Computed values

According to DFT-LDA, the (10-10) surface of YRuCo2Ga4 (R-3m) (3.5 Å film) (remark: doubtful: it includes the strain energy of another functional's geometry) has a surface energy σ of 2.00 J m⁻².
At the OFR2 level, SrCu (C2/m) shows a density of electronic states g(E) within roughly 0.4 eV on either side of the Fermi level of 0.609 states/eV per atom.
At the HSE03 level, the (001) surface of NbV2Ga2 (C2/m, no. 12) (film thickness 14.5 Å) (remark: doubtful: the cells may be in different spin or electronic states, so their differences needn't come from the stated change) shows an electron work function of 3.29 eV.
According to r2SCAN meta-GGA, a Mn_Al center in calcite-type AlBO3 (1 of 8 replaced) has a lattice parameter along the a axis of 4.485 Å, a c of 13.83 Å, a mean dopant–neighbour distance over the 6 closest atoms of 2.012 Å and a ΔV/V (per-atom volumes) of 1.662 %.
According to sX-LDA, ordered Ga0.4Al0.6As0.2Sb0.8 (Cm, no. 8) has a computed energy gap of 0.80 eV.
According to GGA-PBEsol, the (110) surface of HfRuFeGa (F-43m, no. 216) (film thickness 8.6 Å) has an electron work function of 4.48 eV.
According to GGA-PBEsol, the (100) surface of TlHfSe2Cl (P2_1/m, no. 11) (film thickness 8.2 Å) has an ionization energy of 5.43 eV.
At the vdW-DF2 level, the (11-20) surface of Ti4GeC2Bi (P-6m2, no. 187) (film thickness 7.9 Å) shows an electron work function of 4.24 eV.
At the r2SCAN meta-GGA level, WCu5PtNi (I4mm, no. 107) shows a density of electronic states g(E) within roughly 0.4 eV on either side of the Fermi level of 0.751 states/eV per atom.
According to BEEF-vdW, the (110) surface of TiNbCN (I4_1md, no. 109) (film thickness 9.2 Å) has a density of electronic states g(E) within roughly 0.2 eV on either side of the Fermi level of 0.326 states/eV per atom.
According to GGA-PBEsol, RhNiSi3Ge (Pm, no. 6) has a cell volume per atom of 14.6 Å³ per atom.
At the optB88-vdW level, a Bi_Y center (next to 6 Se) in ordered YSe0.75S0.25 (Pm-3m, no. 221) (1 of 16 replaced) (remark: doubtful: it includes the strain energy of another functional's geometry) shows an energy of substitution of 3.87 eV.